Simulation summary

With rVV10, we obtain for a neutral W-on-Se antisite (site 1 of 3) in NbWSe3Te (space group P3m1) (24-atom cell, from the pure elements) an energy of formation of 5.01 eV. With vdW-DF-cx, we obtain for a neutral Se-on-S antisite (site 1 of 5) in Mo4S5Se3 (space group Pm) (24-atom cell, from the pure elements) (remark: doubtful: it includes the strain energy of another functional's geometry) an energy of formation of 0.55 eV. With MACE-MPA-0 (machine-learned potential), we obtain for a neutral lead-site vacancy in Y2Pd2Pb (space group No. 127) (30-atom cell, from the pure elements) an energy of formation of 1.97 eV. With MACE-MPA-0 (machine-learned potential), we obtain for a neutral Ir interstitial in hcp Ir (space group P63/mmc) (36-atom cell, from the pure elements) an energy of formation of 8.68 eV. Calculations on a neutral Te-on-Ti antisite in MoTiSe2Te2 (space group P3m1) (24-atom cell, from the pure elements) with PET-OMat-S (machine-learned potential) (remark: doubtful: it includes the strain energy of another functional's geometry) yield an energy of formation of 3.56 eV. Calculations on a neutral Ru-on-Te antisite in RuTe2 (space group Pa-3) (24-atom cell, Te-rich) with DFT (LDA) (remark: doubtful: it includes the strain energy of another functional's geometry) yield an energy of formation of 4.66 eV. Calculations on a neutral N vacancy (site 1 of 2) in Hf4CN3 (space group R-3m) (32-atom cell, from the pure elements) with DFT-PBEsol yield an energy of formation of 3.55 eV. Calculations on a neutral aluminum-on-gallium antisite (site 1 of 2) in InGa2AlSb4 (space group No. 25) (under -2.25% of biaxial strain in the (100) plane ({100} on the underlying tetragonal axes), 32-atom cell, from the pure elements) with DFT-PBEsol (remark: doubtful) yield an energy of formation of 0.03 eV.